Computed values

rVV10 run on TiS3 (titanium trisulfide) (Cmcm) finished: lowest optical phonon at the zone centre (negative if imaginary) = 60.60 cm⁻¹
Stillinger-Weber (force field) run on CdZn3Se2Te2 (R3m) (remark: without LO-TO splitting) finished: top optical phonon = 309 cm-1
r2SCAN-L run on PtIr2Cu3 (P-6m2), biaxially strained by +1.5% in the (0001) plane finished: volume = 14 Å³/atom
MACE-MPA-0 (machine-learned potential) run on ordered Mg0.75Zn0.25Se (R-3m) finished: shear modulus (Hill average) = 35.65 GPa, Young's modulus (Hill average) = 90.14 GPa, elastic constant C11 = 114.3 GPa, elastic constant C12 = 41.38 GPa, elastic constant C13 = 35.85 GPa, elastic constant C33 = 118.9 GPa
DFT-HSE06 run on VNb4N5 (P-6m2) finished: volume = 10 Å³/atom
r2SCAN+rVV10 run on massicot (lead(II) oxide), biaxially strained by +1% in the (100) plane finished: energy relative to the unstrained cell = 1.244 meV/atom, mean in-plane stress, positive in tension = 1.022 GPa
DFT-r2SCAN run on Pt2CuZn (Pmm2) finished: energy of formation = -0.3 eV/atom
DFT-PBEsol run on Ir6Ge2Si (P-6) finished: density of states within about 0.2 eV of the Fermi level = 0.967 states/eV per atom
HISS run on Cu3AlGa2O6 (C2/m) finished: volume = 10 Å³/atom
DFT-PBEsol run on CdLa2SiO6 (R-3) finished: volume = 12 Å³/atom
r2SCAN+D3(BJ)-ATM run on α-cristobalite GeO2 (P41212), +2% biaxial strain in the (110) plane finished: static permittivity = 5; vs experiment: unstrained GeO2 (phase not stated): static permittivity 7.44 (in the basal plane, 298 K, infrared)
DFT-r2SCAN run on ZrIr2Fe (P4/mmm) (remark: doubtful: it relaxed to a cell whose proportions differ from the given one's by over 8%) finished: calculated band gap = 0.0 eV